Formula, Symmetry, Method, Remark, Formation energy from the elements [eV atom⁻¹]
CaPdPtGa2, I-4m2, SCAN, doubtful: it includes the strain energy of another functional's geometry, -0.89
HfSnSi2CGe3, Cm, HSE06, -, 0.26
KAgH2F4, I422, r2SCAN, -, -1.92
YTi2TaO8, I-4m2, PBEsol, -, -3.09
SrSnP, P4/nmm, LDA, doubtful: it includes the strain energy of another functional's geometry, -0.80
TiGa, P4/mmm, HSE06, doubtful: it includes the strain energy of another functional's geometry, -0.10
ScTaO4, I-4m2, r2SCAN, -, -3.46
KZnP, P63/mmc, PET-OMat-S (machine-learned potential), -, -0.47